First-principles data

crystal	symmetry	system	method	remark	result
filled skutterudite Fe₄LaSb₁₂	-	point defect Ru_{Fe}, 12.5% Ru	DFT (PBEsol)	doubtful	DOS within ~0.4 eV of EF 0.353 states/eV per atom; spin polarization near the Fermi level -31.76 %
C₂N₂Nb₃Zr	P3m1, No. 156	-	r2SCAN meta-GGA	-	DOS within ~0.4 eV of EF 0.349 states/eV per atom
TiMoAl6	C2/m	-	DFT (PBEsol)	-	DOS within ~0.4 eV of EF 0.309 states/eV per atom
C₄Si₃V	P3m1, No. 156	point defect P_{C} (site 3 of 4), 1 in 16	DFT (PBEsol)	-	DOS within ~0.4 eV of EF 0.332 states/eV per atom; spin polarization near the Fermi level 24.10 %; maximum local spin moment 0.734 μ_B
LiTi3S6	P-3m1	neutral S vacancy (site 3 of 3), 40-atom cell	DFT-LDA	-	DOS within ~0.4 eV of EF 0.465 states/eV per atom
NiAl7	P-1	-	DFT-LDA	-	DOS within ~0.4 eV of EF 0.419 states/eV per atom
Ag₆InSn	P4/mmm, No. 123	point defect V_{Ag}× (site 1 of 2), 32-atom cell	r2SCAN meta-GGA	-	DOS within ~0.4 eV of EF 0.327 states/eV per atom
SrHfP2	R-3m	Y substituting for Sr, 1 in 7	r2SCAN meta-GGA	-	DOS within ~0.4 eV of EF 0.136 states/eV per atom